DFT results

Compound & Symmetry & Case & Functional & Linear thermal expansion coefficient at 300 K from molecular dynamics with a universal interatomic potential [10⁻⁶/K] \\
\hline
CoGaSn & F$\bar{4}$3m & temperature: 1600 & PET-MAD, by classical dynamics at 300 K & 17.1 \\
NiPdTe & Pnma & temperature: 800 & PET-MAD, by classical dynamics at 300 K & 18.7 \\
Sc4TiN5 & I4/mmm & temperature: 1600 & PET-MAD, by classical dynamics at 300 K & 10.6 \\
Mn$_{2}$Fe(CN)$_{6}$ & P$\bar{3}$1m & temperature: 1000 & PET-OMat, by classical dynamics at 300 K & 12.7 \\
CuTaO$_{3}$ & C2/m & temperature: 1600 & PET-MAD, by classical dynamics at 300 K & 1.3 \\